Calculated properties

With r²SCAN, we obtain for interstitial H in the near-interface region of the Al2O3/Al0.25Ga0.75N(0001) system (2.4 Å into the Al0.25Ga0.75N from interface 2, the N face, (000-1), of Al0.25Ga0.75N against Al2O3, bonded to 1 N at charge +1, bonded to 2 Al + 1 Ga at charge -1) (remark: one site in one model; a metastable level in HSE06; the same calculation in HSE06 missed its lab check) a Fermi level position above the Al0.25Ga0.75N VBM where the stable charge state changes between 0 and -1 of 1.39 eV.

Calculations on a Ga dangling bond (backed by three N) with added Cl near the interface of SiO2 on the polar faces of Al0.25Ga0.75N (0.6 Å into the Al0.25Ga0.75N from interface 1, the metal face, (0001), of Al0.25Ga0.75N against SiO2) with r²SCAN (remark: one site in one model; one charge is only metastable; a lower structure may be missing; the passivant also bonds to other atoms; a nearby site is lower; a lower state of another sort isn't counted; the same calculation in HSE06 missed its lab check) yield a Fermi level position above the Al0.25Ga0.75N VBM where the stable charge state changes between -1 and -2 of 3.28 eV.

With HSE06, we obtain for an N vacancy with 2 H atoms added near the interface between Si3N4 and the polar faces of Al0.25Ga0.75N (in Al0.25Ga0.75N, 1.4 Å from the metal-polar Al0.25Ga0.75N(0001)/Si3N4 interface (no. 1)) (remark: one site in one model; the passivant doesn't stay bonded at the defect; its depth differs with its charge; this method missed its lab check) a Fermi level position above the Al0.25Ga0.75N VBM where the stable charge state changes between +3 and +1 of 2.19 eV.